r2SCAN gives Fe$_7$Co (space group Im-3m, no. 229) (biaxially strained by -1% in the (001) plane) a magnetization M of 2.52 μ_B/atom.

LAK gives ordered TaGe$_{0.5}$Si$_{1.5}$ (space group Amm2, no. 38) a mean atomic volume of 15.2 Å³/atom.

PBE gives a free-standing 2D crystal of BiPS$_3$ a mean nearest-neighbour distance of 2.347 angstrom, a vertical distance between the top and bottom atoms of 6.739 angstrom, a lattice parameter along the a axis of 3.662 angstrom, a length of lattice vector b of 13.61 angstrom and an avg. NN distance at the P site (3 neighbors) of 2.245 angstrom.

PBEsol gives ordered GaP$_{0.4}$As$_{0.6}$ (space group Imm2, no. 44) a mean atomic volume of 21.6 Å³/atom.